crystal & symmetry & case & theory & remark & result \\
\hline
clean (10-10)-oriented AlN surface & - & C atom (in C10H24N3W; bonded to 3 H and C; one of 6 alike) of reacted W(NtBu)2(NMe2)2 (split into C10H24N3W (on Al and N) and C2H6N (on Al)), coverage 0.59 per nm² & r²SCAN ΔSCF on r²SCAN+rVV10 geometries & its lab check passed, but had no case like this; other products may be lower & core-level C 1s binding energy (from the vacuum level of the adsorbate-free surface, calibrated to one measured line) 290.00 eV \\
α-cristobalite SiO2(101) with 4.9 single silanols per nm² & - & band of the O-H stretch of OH bonded to Si (the lower in wavenumber of 2 such; one mode per cell) at the reacting site after the step Y-O-H* + HfCl4 → Y-O-HfCl3* + HCl (earlier: YCp3 binds at O-H and loses Cp as CpH, then H2O replaces the grafted group's Cp with OH, releasing CpH (twice)), 1.6 nm² cell & DFT (PBEsol) & not checked against measurements; another conformer than in r2SCAN+rVV10; one OH had gained or lost an atom beforehand, which the equation doesn't show; the product may have lower forms; rough, from few k-points & infrared intensity (per cell, summed over both in-plane directions) 74 km/mol \\
MgO (magnesia) & Fm-3m & nitrogen substitutional on oxygen, net spin 1 μB at charge +4 and 0 μB at charge +3 & hybrid DFT (HSE06) & it has rearranged away from the named sites; an unsure charge correction; such energies were too low in their lab check & vertical emission energy if radiative (electron capture at charge +4) 4.65 eV; vertical photoionization energy (hole release from charge +4) 1.89 eV \\
RuAl & Pm-3m & Ti-Ti pair (Ti on Al's site), CsCl type structure, 108-site supercell, 3.06 Å apart, on lattice sites 2.98 Å apart, sharing 4 host neighbours & PBEsol on rescaled r²SCAN geometries & not checked against measurements & binding energy (positive if they attract) -0.089 eV \\
gaseous AuCl2 & - & name: gold dichloride & ωB97M-V//ωB97X-D3(BJ) & - & adiabatic electron affinity 4.55 eV \\
the transition state of the gas-phase protolysis B(CH3)(OH)2 + H2O → B(OH)3 + CH4 & - & singlet path & ωB97X-D3(BJ) & - & magnitude of the imaginary frequency 1424 cm-1; B-H distance (additional bond between the two reactants) 1.49 Å; B-H Mayer bond order (additional bond between the two reactants) 0.17; total Hirshfeld charge on the first reactant's atoms -0.08 e \\
pair of neighbouring O_Se substitutional defects in the same plane of a free-standing 2H-MoSe$_2$ monolayer & - & - & rev-vdW-DF2 & a lower bound, as the guest's own compounds aren't counted; not checked against measurements & formation energy when neutral (Mo-rich, with O from O2 gas) -5.07 eV; formation energy when neutral (Se-rich, with O from O2 gas) -3.22 eV \\
Ti$_5$Si$_3$ (pentatitanium trisilicide) & P6$_3$/mcm & nitrogen interstitial migration & RPBE on rescaled r²SCAN geometries & not checked against measurements & migration barrier for diffusion in three dimensions (without zero-point energy) 4.10 eV; migration barrier for diffusion in three dimensions (with zero-point energy from r2SCAN) 4.09 eV \\
wurtzite GaN & P63mc & Ca on Ga's site next to Si on Ga's site, charge 0 & DFT (r2SCAN) & such values missed their lab check & initial-state N 1s binding-energy shift from the perfect crystal (one atom 1.2 Å from the defect's centre) -0.60 eV; initial-state N 1s binding-energy shift from the perfect crystal (mean over 2 atoms 2.4 Å from the defect's centre) 0.45 eV; initial-state N 1s binding-energy shift from the perfect crystal (one atom 2.7 Å from the defect's centre) -0.95 eV; initial-state N 1s binding-energy shift from the perfect crystal (one atom 2.8 Å from the defect's centre) -1.07 eV; initial-state N 1s binding-energy shift from the perfect crystal (one atom 3.3 Å from the defect's centre) 0.35 eV; initial-state N 1s binding-energy shift from the perfect crystal (one atom 3.5 Å from the defect's centre) 0.20 eV \\
hydroxyl-covered monoclinic ZrO$_2$(-111) with a bridging OH density of 4.5 × 10¹⁴ cm⁻² & - & O atom (in C9H17N2O3Zr; bonded to 2 O) of the adsorbed product of the step O-Zr(C5H5)(NMe2)2* + O3 → O-Zr(C5H5)(NMe2)(NMeCH2-OOOH)* (earlier: ZrCp(NMe2)3 binds at O-H and loses NMe2 as HNMe2), coverage 0.75 per nm² & r²SCAN ΔSCF on r²SCAN+rVV10 geometries & its lab check passed, but had no case like this; the product may have lower forms; less sure, as electrons probably drifted into a level that the hole pulls down & core-level O 1s binding energy (from the vacuum level of the adsorbate-free surface, calibrated to one measured line) 539.30 eV; core-level O 1s binding-energy shift (relative to the substrate's own line) 4.64 eV; final-state (screening) part of the O 1s shift (relative to the substrate's own line) 0.43 eV \\
SiHCl$_3$(ads) on TiSi$_2$(111) (C54 phase, Si-terminated, precovered with CH$_3$CH(CH$_3$)O at 4.4 × 10¹⁴ cm⁻²) & - & 1.36 nm² cell & rev-vdW-DF2 & the surface itself rearranges; the layer rearranges into a lower form than its reference; the search may have missed a lower arrangement of the layer & Cl-Si bond length within the adsorbate 2.04 Å; Si-H bond length within the adsorbate 1.48 Å \\
alpha-quartz GeO2 & P3121 & Y on Ge's site, charge 0, spin 1/2, about C1 symmetry, nucleus: Y with 6 O at 2.04 to 3.05 Å, part of the defect, 2.48 Å from the atom with the most spin & r²SCAN on HSE06 geometries & a lower, rearranged state exists & net spin on the atom (in its Voronoi cell) -0.009 electrons \\
HfZrO$_4$ (HZO) & Cmmm & yttrium substitutional on zirconium & hybrid DFT (HSE06) & a lower state may be missing; the host's gap may be too narrow; not checked against measurements & transition level above valence band (+1/-1) 0.40 eV \\
reaction CO* → C* + O* on Si-terminated tetragonal WSi2(112) precovered with 14.5 Si per nm² & - & 1.24 nm² cell & rev-vdW-DF2 & this method missed its lab check on clean surfaces' barriers; the surface itself rearranges; the search may have missed a lower arrangement of the layer & activation barrier from the adsorbed reactant 0.32 eV; energy of the transition state relative to the gas-phase reactant -0.82 eV; energy of the transition state less that on the clean surface, both relative to the gas -0.85 eV \\
bare anatase TiO2(101) & - & C atom (in C3H7O; bonded to 3 H and C; one of 2 alike) of the adsorbed product of the step Ti(OiPr)4 → Ti(OiPr)3* + OiPr*, coverage 0.86 per nm² & r²SCAN ΔSCF on r²SCAN+rVV10 geometries & not checked against measurements; the product may have lower forms & core-level C 1s binding-energy shift (relative to C bonded to 3 H and C in gaseous Ti(OiPr)4) 0.04 eV; initial-state part of the C 1s shift (relative to C bonded to 3 H and C in gaseous Ti(OiPr)4) 1.21 eV; final-state (screening) part of the C 1s shift (relative to C bonded to 3 H and C in gaseous Ti(OiPr)4) -1.17 eV \\
polar Pca2₁ ZrO$_2$ with anion-site N at 3.12% and charge-compensating O vacancies at 1.56% of the O sites & - & (001) film at -2% biaxial strain, Zr32O61N2 cell, lowest unconstrained path found for polarization reversal in 32 formula units & r²SCAN+rVV10 & not checked against measurements & switching barrier 29.8 meV per formula unit \\
cubic gallium(III) arsenide & - & complex formed by a boron substitutional on gallium and antisite gallium on the arsenic sublattice, charge +1, spin 1/2, about Cs symmetry, nucleus: As with 4 Ga at 2.44 to 2.47 Å, 4.04 Å from the atom with the most spin, mean of 2 alike & hybrid DFT (HSE06) & probably depends on the cell's size; the isotropic part lacks core polarization; in a test radical the isotropic part was over 25% off the all-electron value & principal ⁷⁵As hyperfine value (smallest in size) 14.4 MHz; principal ⁷⁵As hyperfine value (middle in size) 16.8 MHz; principal ⁷⁵As hyperfine value (largest in size) 94.2 MHz \\
rutile TiO2 with 2 La for Ti and 2 interstitial Li in 8 formula units & - & lowest arrangement found, stress-free, space group P1, the ideal rutile cell's axes a ≤ b & DFT (PBEsol) & not checked against measurements; the rutile cell is partly reconstructed & lattice constant a 5.127 Å; lattice constant b 5.189 Å; lattice constant c 3.173 Å; volume per formula unit 40.07 Å³; largest deviation of a cell angle from 90° 13.6 degrees \\
monoclinic HfO2 & P21/c & Cd on Hf's site, charge -1, spin 1/2, about C1 symmetry, nucleus: O with 3 Hf at 2.07 to 2.15 Å, 2.39 Å from the atom with the most spin & PBEsol on HSE06 geometries & this charge is never the stable one & isotropic ¹⁷O hyperfine coupling a -20.6 MHz; axial ¹⁷O hyperfine coupling b (A∥ = a + 2b) -33.2 MHz; quadrupole coupling eQVzz/h of ¹⁷O -2.94 MHz; net spin on the atom (in its Voronoi cell) 0.213 electrons \\
4H-SiC(000-1) with a full H monolayer on the surface C atoms, after 12.2 nm⁻² of the H have been replaced by Br & - & reaction H(surface) + 1/2 Br2(g) → Br(surface) + 1/2 H2(g), 0.98 nm² cell & HSE06//r²SCAN+rVV10 & r2SCAN+rVV10 missed its lab check on metals; a rebuilt layer, which a real surface needn't reach; on the hexagonally stacked one of this polytype's two terraces & mean reaction energy (from zero up to this coverage) 1.11 eV \\
I-adsorbed Ir(100) (θ = 0.9 I/nm², initially adsorbate-free surface) & - & removal of one surface atom as Ir(g), 1.18 nm² cell & rev-vdW-DF2//r²SCAN+rVV10 & not checked against measurements; an upper bound & removal energy (at the easiest site found, with any ligands taken from the surface) 8.21 eV \\
Al$_3$InP$_4$ & P-43m & antimony substitutional on aluminum, an ordered alloy & hybrid DFT (HSE06) & a charge may not be stable; the host's gap may be too narrow & transition level above valence band (0/-1) 2.33 eV; transition level below conduction band (0/-1) 0.07 eV \\
a CuInP2S6-type monolayer of CuBiP2Se6 & - & uniform polarization reversal at fixed lattice, starting with the dipole pointing up, s is the path length over all atoms & r²SCAN+rVV10 & not checked against measurements & height of the mobile cation above the layer's middle at s = 0.33 Å 1.02 Å; height of the mobile cation above the layer's middle at s = 0.71 Å 0.74 Å; height of the mobile cation above the layer's middle at s = 1.01 Å 0.54 Å; height of the mobile cation above the layer's middle at s = 1.29 Å 0.40 Å; height of the mobile cation above the layer's middle at s = 1.79 Å 0.16 Å; height of the mobile cation above the layer's middle at s = 2.13 Å 0.00 Å \\
hydroxylated cubic bixbyite In$_2$O$_3$(111) with 3.4 bridging OH groups per nm² & - & reaction O-H* + O-GaEt2* → (O)2GaEt* + C2H6 (later ligand exchange; following O-H* + GaEt3 → O-GaEt2* + C2H6; the grafted Ga is bonded to one O and one OH of the surface), 1.78 nm² cell & r²SCAN+rVV10 & - & Bader charge of the reacting O atom at the transition state -1.25 e; Bader charge of the reacting H atom at the transition state 0.40 e; Bader charge of the reacting Ga atom at the transition state 1.59 e; Bader charge of the reacting C atom at the transition state -0.39 e \\
carbon-doped GaAlAs$_2$ (P-4m2) containing 6.8×10²⁰ cm⁻³ of substitutional C_Ga (6.25% of that sublattice) & - & ordered alloy, periodic array of neutral dopants, at the undoped r2SCAN lattice, no spin-orbit coupling & TASK on r²SCAN geometries & not checked against measurements & energy of the conduction valley at Γ relative to the band edge (undoped host) 0.160 eV; energy of the conduction valley at 0.94 of the way from Γ to M relative to the band edge (undoped host) 0.352 eV \\
reactant complex of the gas-phase protolysis Cu(P(CH3)3)(acac) + CH3OH → Cu(P(CH3)3)(CH3O) + Hacac & - & singlet; Hacac: acetylacetone (enol), acac: acetylacetonate & ωB97M-V//ωB97X-D3(BJ) & not checked against measurements & enthalpy at 298 K relative to the separated reactants -45.0 kJ/mol \\
bare cubic TaN(100), distorted & - & F atom (bonded to Ta of the surface) of adsorbed atomic F, coverage 0.65 per nm² & PBEsol ΔSCF on r²SCAN+rVV10 geometries & not checked against measurements; the thin slab distorts; the surface is metastable, as it has a lower form; the slab is probably too thin, so it may be 0.4 eV off & core-level F 1s binding-energy shift (relative to F bonded to H in gaseous HF, after adding the adsorbate-free surface's work function) -6.52 eV \\
a-In-Zn-O (cation ratio In:Zn = 1:5) & - & Zn atom (bonded to 4 O and 1 H; to 4 O without the defect; 1.81 Å from the defect) at interstitial H (charge -1; as H on metal; nearest metals Zn at 1.6 Å, Zn at 1.8 Å, Zn at 2.2 Å, Zn at 3.3 Å and Zn at 3.3 Å) & DFT (r2SCAN) & not checked against measurements; a learned potential made the glass; usually not the lowest form at this charge; includes a lasting rearrangement of the glass; without the cell's charged background, about 0.2 eV higher per unit of positive charge; with the core hole its sign may differ & initial-state Zn 1s binding-energy shift (relative to its element's mean in the defect-free film) 0.48 eV; initial-state Zn 1s binding-energy shift (relative to the same atom without the defect) -0.03 eV \\
W (tungsten) & Im-3m & randomly placed Zr atoms on W sites, 6.0 per 100 lattice sites, atoms at rest, averaged over directions & PBEsol + Kubo-Greenwood & the extrapolation to zero broadening is over 20% unsure; spin-orbit coupling, which is left out, would probably raise it & residual resistivity 8.5 μΩ cm; residual resistivity per defect concentration 1.4 μΩ cm per % of sites \\
Ga_Ta in a-Ta$_{75}$Si$_{25}$ & - & mean over sites & DFT (r2SCAN) & not checked against measurements; a learned potential made the glass; some hops end in hardly any well; only 2 sites gave a value; sites were chosen for an easy hop of the host's atom & barrier to hop into a neighbouring Ta vacancy 0.51 eV; activation energy of the vacancy hop relative to Ta's own (barrier difference less binding) 0.18 eV \\
the reaction Rh(EtCp)(chd)* → Rh(chd)* + (EtCp)* on Rh(211) & - & chd: 1,3-cyclohexadiene & RPBE//rev-vdW-DF2 & an adsorbate's ring lies on the surface, and has nearly left its metal; DFT didn't follow the whole path; the saddle is mainly another motion than the bond's breaking & activation barrier from the adsorbed reactant 0.08 eV \\
HfF$_4$(-111) & - & reaction Hf(C2H5)* + F* + C2H6(g) → Hf(C2H5)2* + HF(g) at a top Hf atom (originally bonded to 6 F), 1.78 nm² cell & RPBE//r²SCAN+rVV10 & not checked against measurements & reaction energy of the ligand's uptake 2.63 eV \\